According to DFT-r2SCAN, trigonal YCuSe2 in P3m1, trigonal has a maximum phonon frequency of 249 cm⁻¹, a highest longitudinal-optic mode frequency at the Brillouin zone centre of 246 cm⁻¹, an arithmetic mean of the phonon frequencies of 137 cm⁻¹, a Debye temperature Θ_D based on the mean phonon frequency ⟨ω⟩ of 263 K, a largest phonon band gap of 0 cm⁻¹ and a zero-point energy of 25.5 meV atom⁻¹.

According to DFT-r2SCAN, hexagonal Ga(IO3)3 in P63, hexagonal has a maximum phonon frequency of 843 cm⁻¹, a highest longitudinal-optic mode frequency at the Brillouin zone centre of 843 cm⁻¹, an arithmetic mean of the phonon frequencies of 356 cm⁻¹, a Debye temperature Θ_D based on the mean phonon frequency ⟨ω⟩ of 684 K, a largest phonon band gap of 156 cm⁻¹ and a zero-point energy of 66.3 meV atom⁻¹.